compound; space group; case; functional; remark; magnetic moment per atom [Bohr magnetons per atom]
MoFePtNi; -; (100)-oriented film, ~7 Å thick, outermost Fe replaced by Cr; r2SCAN; doubtful; 0.61
monoclinic CeY3S6; P2_1/m; (010) surface, slab thickness = 5.9 Å; PBEsol; -; 0.10